We ran rev-vdW-DF2 on an ordered monolayer of the aminosilane C16H37NSi (O-H* + R-SiMe2(NMe2) → O-SiMe2R* + HNMe2, R = dodecyl) on 4H-SiC(0001) with one OH on every top-layer Si atom (2.04 molecules per square nanometre, with 1 in the computational cell) (remark: not checked against measurements; on the hexagonally stacked one of this polytype's two terraces) and found that its reaction energy per molecule relative to the uncoated surface and gas-phase molecules (negative = favorable) is -1.15 eV and its area-normalized reaction energy with respect to the uncoated substrate and the vapor (negative values favorable) is -2.3 eV/nm².
We ran DFT-HSE06 on a native N interstitial paired with a Sc substitutional on Al in AlN (most stable configuration of each charge state) (remark: not checked against measurements) and found that its formation energy relative to the unstrained crystal at -1.5% hydrostatic volume strain, charge +1, Fermi energy at the valence band edge is 354 meV, its formation energy relative to the unstrained crystal at +1.5% hydrostatic volume strain, charge +1, Fermi energy at the valence band edge is -344 meV, its formation enthalpy change of the defect in charge state +1 with -2% equibiaxial strain in the (001) plane, Fermi energy at the valence-band edge is 819 meV, its formation enthalpy change of the defect in charge state +1 with +2% equibiaxial strain in the (001) plane, Fermi energy at the valence-band edge is -770 meV, its ΔE_form (-1% strain, uniaxial stress ∥ [100], q = +1, EF at VBM, most stable orientation) is 65 meV and its ΔE_form (+1% strain, uniaxial stress ∥ [100], q = +1, EF at VBM, most stable orientation) is -174 meV.
We ran ωB97M-V//r2SCAN+rVV10 on the ligand transfer O* + SiF4 → O-SiF3* + F*, which hands F to a top Zn atom (originally bonded to 3 O) on wurtzite-type ZnO(10-10), clean surface (lateral cell area of 1.34 nm²) (remark: not checked against measurements; a higher saddle may lie on the way; the saddle covers only a later part of the step) and found that its activation barrier relative to the adsorbed state is 0.47 eV and its apparent activation barrier relative to the separated reactants is -1.52 eV.
When an O atom (bonded to 2 In and 2 Zn; 3.84 Å from the defect) at interstitial H (charge +1; as a hydroxyl; nearest metals Zn at 2.3 Å, Zn at 2.3 Å, Zn at 2.6 Å, In at 2.6 Å and In at 2.8 Å) in amorphous In-Zn mixed oxide with a molar In-to-Zn ratio of 1:1 is calculated with DFT-r2SCAN (remark: such values missed their lab check; a learned potential made the glass), the ¹⁷O C_Q is -2.04 MHz and the quadrupole asymmetry parameter η is 0.54.
We ran RPBE ΔSCF on r2SCAN+rVV10 geometries on an N atom (bonded to 2 C and Ta) of intact adsorbed Ta(NtBu)(NEt2)3 on pristine Mo(110) (surface coverage 0.65 nm⁻²) (remark: not checked against measurements) and found that its core-level N 1s binding-energy shift (relative to N bonded to 2 C and Ta in gaseous Ta(NtBu)(NEt2)3, after adding the adsorbate-free surface's work function) is -0.36 eV.
When the band of the bend of CH bonded to two C and Ir (the 6th highest in wavenumber of 8 such; one mode per cell) at the reacting site after the step O-H* + Ir(EtCp)(cod) → O-Ir(cod)* + EtCpH (cod = 1,5-cyclooctadiene) on α-cristobalite SiO2(101) slab bearing 4.9 single silanols (≡Si-OH) per square nanometer of surface (lateral cell size 1.6 nm²) is calculated with rev-vdW-DF2 (remark: not checked against measurements; the product may have lower forms), the IIR per cell (E ⊥ surface) is 5.5 km/mol.
We ran DFT-HSE06 on a regular Si-Si bond with added 2 F near the interface of SiO2 on relaxed Si0.5Ge0.5(001) (Si0.5Ge0.5 side of interface 2, d = 0.7 Å) (remark: one site in one model) and found that its net spin magnetic moment in charge state 0 is 0.00 Bohr magnetons.
When an antiparallel bilayer of GaS sliding from AbbA BaaB to AbbA CbbC stacking (site order: bottom to top, uppercase = anion) is calculated with rev-vdW-DF2 (remark: not checked against measurements), the peak interlayer shear stress (out of AbbA CbbC stacking) is 295 MPa.
We ran r2SCAN+rVV10 on a w-Al0.67Sc0.33N(0001) capacitor (Mo(110) electrodes, shorted, V = 0) (8 cation planes thick, ordered alloy with zigzag chains of the rarer cation, bcc Mo strained to fit the film, single domain, with Y in place of all the outermost cations at its top interface, polarized toward the top interface) (remark: not checked against measurements; an interface reacted) and found that its internal electric field along the film normal (positive along the polarization) is 4.1 MV/cm.
When the H interstitial near the amorphous SiO2/monolayer MoS2 interface (0.4 Å deep on the ML MoS2 side of interface 1, +1 charge state bonded to 1 O, -1 charge state bonded to 1 S) is calculated with HSE06+D3(BJ) (remark: one site in one model), the net spin magnetic moment in charge state 0 is 1 Bohr magnetons, the nearest-neighbor distance of the H atom, to S, charge state 0 is 1.377 Å, the IAO charge of the H atom, charge state 0 is 0.10 e and the Hirshfeld spin population of the most spin-polarized atom, Mo, charge state 0 is 0.68 Bohr magnetons.
When a gain peak (mostly the umbrella of CH3 bonded to C) in the infrared difference spectrum (after less before, reacting groups only, field normal to the surface, 20 cm-1 line width) of the step Cu(acac)2 → Cu(acac)* + acac* on bare Ru(0001) surface (lateral cell size 1.0 nm²) is calculated with r2SCAN+rVV10 (remark: such values missed their lab check in r2SCAN+rVV10; the product may have lower forms), the harm. freq. is 1359 cm^-1.
We ran DFT-r2SCAN on a Ga atom (neighbours O at 1.76, 1.77 and 1.79 Å; nearest metal Zn at 2.84 Å; 2.59 Å from the defect) at an O vacancy (charge +2; the missing O was bonded to 1 Ga and 2 Zn; nearest metals Zn at 1.7 Å, Ga at 2.6 Å, Zn at 3.1 Å, Zn at 3.2 Å and Ga at 3.3 Å) in amorphous Ga-Zn mixed oxide with a molar Ga-to-Zn ratio of 1:2 (remark: such values missed their lab check; a learned potential made the glass) and found that its gallium-71 quadrupolar coupling C_Q is 63.7 MHz and its quadrupole asymmetry parameter η is 0.20.